Simulation summary

ε-FeSi-type nickel monosilicide, iridium substituting for silicon, site fraction 1/16 by DFT-r2SCAN → unit-cell parameter a 4.484 Å, average of the 7 shortest interatomic distances from the doping site 2.548 Å, change in average atomic volume 1.280 %
tetragonal Au3Ga5La2 (P-4m2) by DFT-r2SCAN → unit-cell parameter a 4.348 Å, c lattice constant 11.11 Å
tetragonal Ag2Au4Ca (I4/mmm) by DFT-r2SCAN → unit-cell parameter a 7.140 Å, c lattice constant 5.374 Å
triclinic Cl3N3Ti (P-1), sulfur substituting for chlorine (site 2 of 3), site fraction 1/12 by r2SCAN+D3(BJ) → unit-cell parameter a 5.781 Å, length of lattice vector b 6.582 Å, c lattice constant 7.645 Å, average distance from the dopant site to its nearest neighbor 2.250 Å, change in average atomic volume 0.785 %
tetragonal OSr2Te (P4/nmm), iodine substituting for tellurium, site fraction 1/8 by DFT-r2SCAN → unit-cell parameter a 4.786 Å, c lattice constant 9.493 Å, average of the 14 shortest interatomic distances from the doping site 3.754 Å, change in average atomic volume -0.231 %
AlCTa2 MAX phase, hafnium substituting for tantalum, site fraction 1/16 by DFT-r2SCAN → unit-cell parameter a 3.084 Å, c lattice constant 13.96 Å, average of the 3 shortest interatomic distances from the doping site 2.228 Å, change in average atomic volume 0.767 %
stannite CdCu2GeTe4, rhenium substituting for cadmium, site fraction 1/4 by DFT-r2SCAN → unit-cell parameter a 6.156 Å, c lattice constant 12.02 Å, average of the 4 shortest interatomic distances from the doping site 2.550 Å, change in average atomic volume -0.667 %
tetragonal Ru2WZn (P4/mmm) by DFT-r2SCAN → unit-cell parameter a 3.072 Å, c lattice constant 5.987 Å, D_calc 13.27 g cm⁻³, mean NN distance 2.636 Å, minimum nearest-neighbour distance 2.635 Å
orthorhombic Cu3S4Sb (Pmn2_1), selenium substituting for sulfur (site 2 of 3), site fraction 1/16 by DFT-r2SCAN → unit-cell parameter a 7.572 Å, length of lattice vector b 6.565 Å, c lattice constant 6.290 Å, average of the 4 shortest interatomic distances from the doping site 2.445 Å, change in average atomic volume 0.991 %
orthorhombic BGaP2 (Pmc2_1), mercury substituting for gallium, site fraction 1/8 by DFT-r2SCAN → unit-cell parameter a 3.435 Å, length of lattice vector b 6.251 Å, c lattice constant 5.865 Å, average of the 4 shortest interatomic distances from the doping site 2.451 Å, change in average atomic volume 0.851 %
cubic CMg2Sc6 (Fm-3m) by DFT-r2SCAN → unit-cell parameter a 9.241 Å
L12 CoPt3, tin substituting for cobalt, site fraction 1/8 by DFT-r2SCAN → unit-cell parameter a 3.891 Å, average of the 12 shortest interatomic distances from the doping site 2.801 Å, change in average atomic volume 1.637 %
L12 Pt3V, nickel substituting for platinum, site fraction 1/24 by DFT-r2SCAN (remark: doubtful) → unit-cell parameter a 3.887 Å, average of the 12 shortest interatomic distances from the doping site 2.710 Å, change in average atomic volume -0.854 %
trigonal Pt3Sc2Sn (P-3m1), lead substituting for tin, site fraction 1/6 by DFT-r2SCAN → unit-cell parameter a 4.636 Å, c lattice constant 11.57 Å, average of the 14 shortest interatomic distances from the doping site 3.137 Å, change in average atomic volume 0.777 %
triclinic HfPt2S10Ta2 (P-1), arsenic substituting for sulfur (next to 1 Hf and 2 Ta), site fraction 1/20 by r2SCAN+D3(BJ) → unit-cell parameter a 3.496 Å, length of lattice vector b 6.767 Å, c lattice constant 13.28 Å, average of the 3 shortest interatomic distances from the doping site 2.570 Å, change in average atomic volume 0.642 %
orthorhombic AgAl (Fmm2), gold substituting for silver (site 2 of 4), site fraction 1/12 by DFT-r2SCAN → unit-cell parameter a 5.631 Å, length of lattice vector b 5.640 Å, c lattice constant 24.82 Å, average of the 12 shortest interatomic distances from the doping site 2.859 Å, change in average atomic volume -0.238 %
CrN (I4/mmm), Sb substituting for Cr, 1 in 16 by DFT-r2SCAN → unit-cell parameter a 2.970 Å, c lattice constant 4.177 Å, average of the 6 shortest interatomic distances from the doping site 2.100 Å, change in average atomic volume 2.954 %
monoclinic SiZnZr2 (C2), molybdenum substituting for zirconium (next to 3 Si and 4 Zn), site fraction 1/14 by DFT-r2SCAN → unit-cell parameter a 3.788 Å, length of lattice vector b 10.06 Å, c lattice constant 3.786 Å, average of the 7 shortest interatomic distances from the doping site 2.751 Å, change in average atomic volume -1.921 %
rhombohedral Sb2SnTe4 (R-3m), titanium substituting for tin, site fraction 1/4 by r2SCAN+rVV10 → unit-cell parameter a 4.330 Å, c lattice constant 41.59 Å, average of the 6 shortest interatomic distances from the doping site 2.914 Å, change in average atomic volume -1.289 %
orthorhombic CaPd3Si2 (Imm2), hafnium substituting for calcium (site 2 of 2), site fraction 1/6 by DFT-PBEsol → unit-cell parameter a 7.167 Å, length of lattice vector b 9.694 Å, c lattice constant 5.603 Å, average of the 20 shortest interatomic distances from the doping site 3.298 Å, change in average atomic volume -1.407 %
orthorhombic mercury oxide, arsenic substituting for oxygen, site fraction 1/16 by r2SCAN+D3(BJ) → unit-cell parameter a 6.726 Å, length of lattice vector b 5.527 Å, c lattice constant 3.635 Å, average of the 2 shortest interatomic distances from the doping site 2.423 Å, change in average atomic volume 3.960 %
tetragonal HfTi2Zn3 (P4/mmm) by DFT-r2SCAN → unit-cell parameter a 3.173 Å, c lattice constant 9.543 Å, D_calc 8.130 g cm⁻³, mean NN distance 2.726 Å, minimum nearest-neighbour distance 2.701 Å
Ca2Pt3InGa4 (C222) by DFT-r2SCAN → unit-cell parameter a 5.965 Å, length of lattice vector b 5.982 Å, c lattice constant 10.96 Å
orthorhombic ClI2Ti (Ama2) by r2SCAN+rVV10 (remark: doubtful: the cell's symmetry or starting geometry may have kept it from a lower structure) → unit-cell parameter a 6.392 Å, length of lattice vector b 6.991 Å, c lattice constant 11.92 Å